Computed values

When V_Al near the Al$_{0.25}$Ga$_{0.75}$N/GaN(0001) interface, with the Al$_{0.25}$Ga$_{0.75}$N pseudomorphic (in Al$_{0.25}$Ga$_{0.75}$N, 3.5 Å from interface 2 (GaN (000$\bar{1}$), N face, against Al$_{0.25}$Ga$_{0.75}$N), 4 N neighbours) is calculated with DFT-HSE06 (remark: one site in one model), the total spin magnetisation in charge state -2 is 1 Bohr magnetons, the shortest N-N distance across the vacancy in charge state -2 is 3.44 Å and the largest local magnetic moment by Hirshfeld analysis, on N, charge state -2 is 0.75 Bohr magnetons. We ran DFT-HSE06 on Ga$_\text{Al}$-V$_\text{Al}$ in wurtzite AlN (charge 0, spin 3/2, about Cs symmetry, nucleus: N with 2 Al at 1.86 Å and 1 Ga at 1.92 Å, 3.44 Å from the atom with the most spin) and found that its a$_{iso}$(¹⁴N) is 11.8 MHz, its axial part b of the ¹⁴N hyperfine interaction (A∥ = a$_{iso}$ + 2b) is 10.7 MHz, its ¹⁴N nuclear quadrupole coupling constant is 4.20 MHz, its electric field gradient asymmetry parameter is 0.35, its Voronoi spin population of the atom is 0.697 electrons and its PAW-sphere s spin population of the atom is 0.021 electrons. We ran PBEsol on HSE06 geometries on Li on Zr's site in monoclinic ZrO2 in P21/c (charge -2, spin 1/2, about C1 symmetry, nucleus: Zr with 7 O at 2.05 to 2.25 Å, 2.23 Å from the atom with the most spin) (remark: this charge is never the stable one; the isotropic part lacks core polarization) and found that its b(⁹¹Zr) (axial hf coupling, A∥ = a + 2b) is 0.35 MHz. We ran HSE06 on r2SCAN geometries on an In atom (bonded to 5 O; 3.11 Å from the defect) at interstitial H (charge +1; as a hydroxyl; nearest metals Ga at 2.4 Å, Ga at 2.5 Å, In at 2.7 Å, Ga at 2.9 Å and Ga at 3.0 Å) in amorphous In-Ga-Zn-O (In:Ga:Zn = 2:3:1) (remark: such values missed their lab check, which had only other elements; a learned potential made the glass) and found that its ¹¹⁵In NMR quadrupolar coupling parameter C_Q is 216 MHz. When brittle cleavage along a (0001) sheet of Cr solutes occupying Co lattice sites in Co in No. 194 (4.78 Cr atoms/nm² (1 per 4 primitive surface cells), charge-neutral supercell, cleaved between atomic layers 1.98 Å apart) is calculated with DFT-PBEsol, the traction at a rigid opening displacement of 2.2 Å is 6.59 GPa. We ran DFT-HSE06 on N$_\text{S}$ in 2H-WS$_{2}$ in No. 194 (2H polytype, at the measured lattice, charge -1, C3v symmetry, local vibrational mode: the highest of 3) and found that its harm. freq. is 611 cm^-1. When the Ge-O bond-breaking reaction in wet etching of Ge silicate by aqueous HCl (cluster model GeF$_{3}$-OSi(OH)$_{3}$) (extra explicit H2O: 3, etchant: 1 mol/L, preassociated, mechanism: associative) is calculated with ωB97M-V/SMD//B3LYP-D4 (remark: this method missed its lab check), the electronic energy of the reactant complex relative to the isolated reactants is -46.8 kJ/mol, the electronic energy of the first intermediate (adduct) relative to the separated reactants is -106.0 kJ/mol, the ΔE$_{el}$(TS2, Ge–O formation) vs. separated reactants is -89.9 kJ/mol, the INT2 (adduct) electronic energy relative to infinitely separated reactants is -107.4 kJ/mol, the relative electronic energy of TS3 (H transfer, separated reactants set to zero) is -101.7 kJ/mol and the electronic energy ΔE of the third reaction intermediate (adduct) measured from the separated reactants is -103.7 kJ/mol. We ran DFT-HSE06 on Fe$_\text{Ga}$-N$_\text{O}$ in β-Ga$_{2}$O$_{3}$ in No. 12 (charge +1, spin 5/2, on the Ga site with 6 O at a mean 2.00 Å and the O site with 3 Ga at a mean 1.87 Å, about Cs symmetry, nucleus: O with 2 Ga at 1.83 to 1.95 Å and 1 Fe at 1.94 Å, 1.94 Å from the atom with the most spin, mean of 2 alike) and found that its p-orbital spin population in the atom's PAW sphere is 0.114 electrons. When hydrolytic cleavage of the B–N bond of the BN cluster B(NH$_{2}$)$_{2}$-NHB(NH$_{2}$)$_{2}$ in aqueous solution (associative pathway in pure water, 3 extra explicit H2O) is calculated with r2SCAN-D4/SMD//B3LYP-D4 (remark: this method missed its lab check), the Gibbs free energy of the reactant complex relative to the separated reactants at 25 °C is 5.7 kJ/mol, the relative Gibbs energy of TS1 (B-O formation, 25 °C, separated reactants taken as zero) is 82.5 kJ/mol, the ΔG for forming the first intermediate, an adduct, from the separate reactants at 25 °C is 10.6 kJ/mol, the free energy of intermediate 2 (an adduct) with respect to the isolated reactants at 25 °C is 33.7 kJ/mol, the G$_{rel}$ of the 3rd intermediate (adduct, T = 25 °C, zero at isolated reactants) is 30.8 kJ/mol and the Gibbs free energy change at 25 °C on going from the separated reactants to transition state 4 (breaking of the B-N bond) is 31.6 kJ/mol. We ran DFT-r2SCAN on the 12 O atoms (those within 4 Å of the defect) at an O vacancy (charge 0; the missing O was bonded to 1 In and 2 Zn; nearest metals Zn at 1.6 Å, Zn at 1.6 Å, In at 1.8 Å, In at 3.1 Å and In at 3.6 Å) in amorphous In-Zn oxide (In:Zn = 5:1) (remark: not checked against measurements; a learned potential made the glass) and found that its average initial-state O 1s core-level binding energy shift relative to the same atoms in the defect-free structure is 0.01 eV. When a Si atom (bonded to 3 Si at 2.40 to 2.46 Å; 0.0 Å from the defect's centre; 0.2 Å into the Si from the Si/SiO2 interface at the channel's upper face) at a Si dangling bond (backed by three Si) (charge -1; 0.2 Å into the Si from the Si/SiO2 interface at the channel's upper face) in a stack of Al$_{2}$O$_{3}$ on SiO$_{2}$/Si(001) is calculated with r2SCAN ΔSCF on HSE06 geometries (remark: atoms' shifts narrowly missed their lab check; one small model of the interface; the frozen core made Si's shifts 12% too large in test molecules), the defect-induced shift in the Si 2p binding energy of the same atom is -1.52 eV. We ran r2SCAN+rVV10 on the etch step *TiF + HF(g) → *TiF-F + H (on 1 O), where F is shared with Ti (HF splitting its H-F bond) on fluorinated anatase TiO$_{2}$(101) carrying 5.2 on-top (terminal) and 5.2 bridging F per square nanometre (at a site with one Ti that starts bonded to O at 1.86, O at 1.93, O at 1.93, O at 1.96, O at 2.00 and F at 1.98 Å, 1.16 nm² cell) (remark: the product has a lower form) and found that its Δμ$_{z}$ per cell (surface with adsorbed products − initial surface, z pointing out of the surface) is 0.07 e Å. We ran r2SCAN ΔSCF on an O atom (neighbours Ga at 2.10 Å (which has 5 O), In at 2.13 Å (6 O), In at 2.15 Å (6 O), In at 2.22 Å (6 O)) in amorphous In-Ga oxide (In:Ga = 2:1) (defect-free, quenched sample 5) (remark: not checked against measurements; a learned potential made the glass) and found that its core-electron binding energy shift ΔCEBE of O 1s from the O mean in the defect-free film is -0.28 eV. We ran r2SCAN+rVV10 on the band of the symmetric N-H stretch of NH2 bonded to Si (one mode per cell) at the reacting site after the step N-H* + HfCl4 → N-HfCl3* + HCl on β-Si$_{3}$N$_{4}$(0001) covered with NH$_{2}$ (6.0 nm⁻²) and NH (6.0 nm⁻²) (cell covering 1.5 square nanometres) (remark: not checked against measurements; the product may have lower forms) and found that its IR band intensity per simulation cell (electric field along the surface normal) is 3.3 km/mol. We ran r2SCAN+rVV10 on a 3-atom Au cluster on bare RuO2(110) (lowest form found, unreacted with the surface) (remark: this method missed its lab check; the slab's magnetism may be an artefact) and found that its energy per atom to break the cluster up completely into isolated adatoms on the surface is 0.90 eV, its reaction energy for cluster(N) → cluster(N−1) + isolated adatom, all adsorbed is 0.99 eV, its formation energy per atom relative to the bulk metal is 1.04 eV and its binding energy per atom relative to free atoms (positive = bound) is 2.78 eV. When a surface Si atom (bonded to F and 2 Si, and to O of the adsorbate; 1.4 Å below the adsorbate-free surface's top heavy atom) beside reacted CO2 (inserted into a surface Si-Si bond) on Si(100)-(2×1), with one F on each dimer atom (coverage 0.85 per nm²) is calculated with HSE06 ΔSCF on r2SCAN+rVV10 geometries (remark: other products may be lower), the Si 2p3/2 core ionization energy (relative to the vacuum level of the surface with no adsorbate, calibrated using one experimental peak) is 107.75 eV and the Si 2p3/2 BE shift from the substrate signal is 2.03 eV. We ran DFT-HSE06 on F$_\text{O}$-Mg$_\text{Si}$ in low quartz (SiO$_{2}$) (overall spin moment 1 μB when the defect charge is +2, 0 μB when it is +1) (remark: it has rearranged away from the named sites) and found that its trap level E$_{t}$ − E$_{v}$ (2+/1+) is 0.51 eV and its trap depth E$_{c}$ − E$_{t}$ (2+/1+) is 7.31 eV. We ran HSE06 ΔSCF on an O atom (bonded to 4 Hf at 2.00 to 2.37 Å; 2.2 Å from the defect's centre; 2.2 Å into the amorphous HfO2 from the interface) at an O vacancy (charge 0; 0.5 Å into the amorphous HfO2 from the interface) in a stack of amorphous HfO2 on amorphous Al2O3 (remark: atoms' shifts narrowly missed their lab check; one small model of the interface) and found that its E$_{B}$ − ⟨E$_{B}$⟩ for O 1s (average taken inside the amorphous HfO$_{2}$ without the defect) is 0.86 eV. We ran ωB97X-D3(BJ) on the reactant complex of the gas-phase oxidative addition Ru(tmm)(CO)2 + Cl2 → Ru(tmm)Cl2(CO)2 (singlet; tmm: trimethylenemethane) and found that its interatomic distance for the Cl–Cl bond that undergoes cleavage is 2.01 Å, its MBO(Cl–Cl), bond broken by the reaction is 1.01, its Ru-Cl distance, shorter of the reaction's new bonds is 2.40 Å, its Ru-Cl Mayer index, shorter of the reaction's new bonds is 0.47, its internuclear distance R(Ru–Cl) for the longer bond formed on going from reactants to products is 3.68 Å and its Ru–Cl bond order (Mayer) for the longer of the bonds formed in the reaction is 0.07. When a Ga atom (bonded to 4 O; 2.83 Å from the defect) at an O vacancy (charge +2; the missing O was bonded to 1 In, 1 Ga and 1 Zn; nearest metals Ga at 2.4 Å, Zn at 2.6 Å, In at 2.6 Å, Ga at 2.8 Å and Ga at 2.9 Å) in amorphous In-Ga-Zn oxide (In:Ga:Zn = 1:4:1) is calculated with HSE06 on r2SCAN geometries (remark: such values missed their lab check; a learned potential made the glass), the ⁷¹Ga quadrupolar coupling constant C_Q is -11.8 MHz. We ran transition-state theory on r2SCAN+rVV10 on one H2 molecule in a-In$_{2}$O$_{3}$ (remark: not checked against measurements; a learned potential made the glass; for the intact gas, which may also react with the glass; uncertain by an order of magnitude or more; a real film may be far more permeable; in some cells a lower path may be missing, or the barrier is only a lower bound for its path) and found that its log10 P (P in mol m⁻¹ s⁻¹ Pa⁻¹, dilute gas, 25 °C, median of 5 cells) is -50.0, its log10 P (P in mol m⁻¹ s⁻¹ Pa⁻¹, dilute gas, 200 °C, median of 5 cells) is -36.6 and its log10 P (P in mol m⁻¹ s⁻¹ Pa⁻¹, dilute gas, 400 °C, median of 5 cells) is -29.8. We ran DFT-r2SCAN on an H atom (neighbours Zn at 1.84 Å (which has 4 O), Ga at 1.86 Å (4 O), In at 1.97 Å (5 O); nearest O at 2.46 and 2.58 Å) at an O vacancy holding one H (charge +1; as H on metal; the missing O was bonded to 1 In, 2 Ga and 1 Zn; nearest metals Ga at 1.8 Å, Zn at 1.8 Å, In at 2.2 Å, Ga at 2.9 Å and In at 3.7 Å) in amorphous In-Ga-Zn oxide (In:Ga:Zn = 2:1:1) (remark: such values missed their lab check, which had only other elements; a learned potential made the glass) and found that its nuclear quadrupole coupling constant C_Q of ²H is -0.033 MHz and its quadrupolar asymmetry parameter η$_{Q}$ is 0.64. We ran TASK on r2SCAN geometries on tin-doped AlP (F-43m) with a dopant concentration of 7.6×10²⁰ atoms/cm³ (3.12% of the aluminum replaced) (periodic neutral impurities, r2SCAN lattice of the undoped host, spin-orbit coupling neglected) (remark: not checked against measurements) and found that its number of conduction-band electrons per donor is 1. When Si$_\text{Hf}$-Y$_\text{Hf}$ in o-HfO$_{2}$ in No. 29 (charge 0, spin 1/2, about C1 symmetry, nucleus: Hf with 7 O at 1.99 to 2.24 Å, 1.99 Å from the atom with the most spin) is calculated with DD-PBE0 on HSE06 geometries (remark: a lower, rearranged state exists; the electron may be partly the host's own; the isotropic part lacks core polarization), the A$_{iso}$(¹⁷⁷Hf) is -22.8 MHz and the ¹⁷⁷Hf anisotropic hyperfine parameter b (A∥ = a + 2b) is -0.64 MHz. We ran HISS on S on C's site next to interstitial H in C in Fd-3m (net spin 0 μB at charge +1 and 1 μB at charge 0) (remark: such barriers missed their lab check, and real ones can be far lower) and found that its Marcus barrier for conduction-band electron capture by the +1 charge state is 0.42 eV. When a Cl atom (bonded to Zr, and to 3 W of the surface) of intact adsorbed ZrCl4 on adsorbate-free W (110) facet (adsorbed at an areal density of 0.88/nm²) is calculated with PBEsol ΔSCF on r2SCAN+rVV10 geometries (remark: not checked against measurements; partly dissociated, with a bond stretched by over 18%), the Cl 2p3/2 BE shift (after adding the work function of the surface without adsorbates, reference: Cl attached to Zr in ZrCl$_{4}$ vapor) is -1.38 eV. We ran rev-vdW-DF2 on the band of the O-H stretch of hydrogen-bonded OH bonded to Si (9 modes per cell) at the reacting site before the step O-H* + MoO2Cl2 → O-MoO2Cl* + HCl on 4H-SiC(0001) with 1 ML of OH atop the surface Si atoms (cell covering 1.0 square nanometres) (remark: an idealized termination) and found that its average interatomic distance in the bonds that stretch is 0.983 Å. When MoCp(CO)2(NO) adsorbed on Mo(321) precovered with 10.8 NH per nm² (1.67 nm² of surface per periodic cell) is calculated with rev-vdW-DF2 (remark: the surface itself rearranges; an adsorbed state may be short-lived; it may split as it lands), the q$_{Bader}$(ads) is -1.24 e, the work function change upon adsorption, ΔΦ is 0.49 eV and the largest harmonic frequency of the adsorbed species is 3159 cm^-1. When the reaction Al(CH3)3* → Al(CH3)2* + CH3* on Al/Ni-terminated NiAl(110) precovered with 3.0 Me-amd per nm² (1.64 nm² cell, Me-amd: N,N'-dimethylacetamidinate) is calculated with RPBE//rev-vdW-DF2 (remark: this method puts whole depositions too far uphill), the ΔE of reaction with adsorbates at infinite separation is 2.07 eV. We ran r2SCAN-D4//ωB97X-D3(BJ) on gaseous Mg(iPr)2 (name: diisopropylmagnesium) (remark: not checked against measurements) and found that its ionisation energy (vertical) is 7.07 eV, its adiabatic ionization energy is 6.69 eV, its adiabatic EA is 0.45 eV and its anion VDE is 0.82 eV. We ran RPBE//r2SCAN+rVV10 on the etch step *Mg + *OH + HF(g) → *Mg-F + H2O(g) (HF turning OH into H2O) on MgO(111) after hydroxylation, with a bridging OH density of 13.1 nm⁻² (computational cell spanning 0.91 nm² in the surface plane) (remark: not checked against measurements) and found that its adsorption energy E$_{ads}$ before reaction (negative = exothermic) is -0.55 eV, its overall reaction energy (isolated reactants to isolated products) is -1.05 eV, its relative energy of the adsorbed product state (separated reactants = 0) is -1.33 eV and its energy required to desorb the volatile reaction product is 0.28 eV. We ran r2SCAN molecular dynamics on the recoil ejection of Br from the surface of hydroxylated α-Al2O3(0001), with 15.3 bridging OH per nm², then modified (OH replaced by Br: 0.7 per nm²) (momentum imparted along the outward normal to the topmost atom, Br, held to the surface by 1 Br-Al bond, 1.37 nm² surface cell at 0 K) (remark: not checked against measurements; it probably comes clear as an ion, and the cost of making it neutral is counted; from the kinematics of one elastic head-on hit from behind, so not a sputtering threshold) and found that its lowest helium ion kinetic energy that can impart the threshold recoil is 30.1 eV, its lowest neon ion kinetic energy that can impart the threshold recoil is 8.50 eV, its lowest argon ion kinetic energy that can impart the threshold recoil is 6.16 eV, its lowest krypton ion kinetic energy that can impart the threshold recoil is 5.48 eV, its lowest xenon ion kinetic energy that can impart the threshold recoil is 5.82 eV and its threshold incident electron energy E$_{th}$ for knock-on ejection is 171 keV.